Calculated properties

* Si: silicon with 1 B added and 3 Si removed, structure 5f175b: PBEsol energy relative to the initial configuration -1.65 eV